| Compound | Symmetry | Method | Result |
|---|---|---|---|
| magnesium vanadium oxide (Mg₂VO₄) | I4₁/amd | r2SCAN+U | shear modulus 54 GPa; Young modulus 146 GPa |
| CeSb | Fm-3m | r2SCAN | shear modulus 33 GPa; Young modulus 82 GPa |
| Rb₂GeS₃ | C2/m | r2SCAN+rVV10 | shear modulus 7 GPa; Young modulus 19 GPa |
| NiSO₄ | Cmcm | r2SCAN+U | shear modulus 59 GPa; Young modulus 146 GPa |
| yttrium tungsten oxide (Y₂WO₆) | P4₂/mnm | r2SCAN | shear modulus 73 GPa; Young modulus 191 GPa |
| terbium vanadium oxide (TbVO₃) | Pnma | r2SCAN+U | shear modulus 94 GPa |
| delafossite CuYO₂ | R-3m | r2SCAN | shear modulus 37 GPa; Young modulus 101 GPa |
| τ7-Al₃Fe₂Si₃ | - | r2SCAN | shear modulus 100 GPa; Young modulus 248 GPa |
| niobium iron boride (NbFeB) | P-62m | r2SCAN | shear modulus 169 GPa; Young modulus 410 GPa |
| Ti5FeSb2 | I4/mcm | r2SCAN | shear modulus 60 GPa; Young modulus 155 GPa |
| Hg2InBi5 | Cm | r2SCAN+rVV10 | shear modulus 8 GPa; Young modulus 22 GPa |
| CdS₂O₃·2H₂O | P2₁/c | r2SCAN+rVV10 | shear modulus 14 GPa; Young modulus 36 GPa |
| LiBH3 | P21/c | r2SCAN+rVV10 | shear modulus 18 GPa; Young modulus 45 GPa |
| zirconium niobium carbide (Zr₂NbC₃) | Immm | r2SCAN | shear modulus 192 GPa; Young modulus 461 GPa |
| tantalum niobium oxide (TaNbO₄) | C2/m | r2SCAN | shear modulus 112 GPa; Young modulus 286 GPa |
| nickel cobalt sulfide (Ni₅CoS₈) | F-43m | r2SCAN | shear modulus 49 GPa; Young modulus 125 GPa |
| copper chromium telluride (Cu₂CrTe₃) | C2/m | r2SCAN | shear modulus 22 GPa; Young modulus 56 GPa |
| potassium palladium fluoride (K₂PdF₅) | P4/mmm | r2SCAN+rVV10 | shear modulus 11 GPa; Young modulus 30 GPa |
| AlCuTeS | Cc | r2SCAN+rVV10 | shear modulus 32 GPa; Young modulus 84 GPa |
| Na2LiCu(CO3)(PO4) | P21/m | r2SCAN+U | shear modulus 30 GPa; Young modulus 78 GPa |
| As₄S₄ | C2/c | r2SCAN+D4 | shear modulus 5 GPa; Young modulus 14 GPa |
| Ti-Cr-Rh compound Ti₂CrRh | P4/mmm | r2SCAN | shear modulus 89 GPa; Young modulus 228 GPa |
| Sc₄SbTe₃ | I4/mmm | r2SCAN | shear modulus 36 GPa; Young modulus 91 GPa |
| copper titanium selenide (CuTi₄Se₈) | P-3m1 | PBEsol | shear modulus 36 GPa; Young modulus 89 GPa |